CrPt4CuZn4 [P4mm] by GGA-PBE => net magnetization 0.00 μB per atom
ZnIn2S4 [Imma] by GGA-PBE => net magnetization 0.00 μB per atom
B3As [R3] by r²SCAN => net magnetization 0.00 μB per atom
RhGe3P3 [Cm] by r²SCAN => net magnetization 0.00 μB per atom
PbLuAgF6 [Imm2] by HSE => net magnetization 0.00 μB per atom
SiB2O5 [P-6] by r²SCAN => net magnetization 0.00 μB per atom
NaAlF4 [Cmcm] by r²SCAN+rVV10 => net magnetization 0.00 μB per atom
Ca2IrC2 [Pnma] by r²SCAN => net magnetization 0.00 μB per atom
ordered Ta0.5Nb0.5S2 [P-6m2] by rev-vdW-DF2 => net magnetization 0.00 μB per atom
ThMn6Sn6 [P6/mmm] by r²SCAN+rVV10 => net magnetization 0.00 μB per atom
CaLaZn2 [Fm-3m] by r²SCAN => net magnetization 0.00 μB per atom
BeAs2 [I41/amd] by r²SCAN => net magnetization 0.00 μB per atom
KTi2F7 [C2/c] by r²SCAN+U => net magnetization 0.20 μB per atom
CrMoF6 [P21/c] by r²SCAN+U => net magnetization 0.00 μB per atom
AgMnSbO6 [P312] by GGA-PBE => net magnetization 0.14 μB per atom
Ag3TaS4 [P-43m] by r²SCAN+rVV10 => net magnetization 0.00 μB per atom
KPdF3 [Fd-3m] by r²SCAN => net magnetization 0.00 μB per atom
NaAu3Te2 [P-3m1] by HSEsol => net magnetization 0.00 μB per atom
Rb2PtI6 [P4/mnc] by r²SCAN+rVV10 => net magnetization 0.00 μB per atom
LuScCo4B4 [P4/mmm] by r²SCAN => net magnetization 0.00 μB per atom
Ba2CuOsO6 [I4/mmm] by r²SCAN => net magnetization 0.26 μB per atom
elpasolite Cs2KScCl6 by r²SCAN+rVV10 => net magnetization 0.00 μB per atom
Na2CrSe2 [Immm] by r²SCAN+rVV10 => net magnetization 0.00 μB per atom
CoMnTeO6 [P42nm] by r²SCAN+U => net magnetization 0.67 μB per atom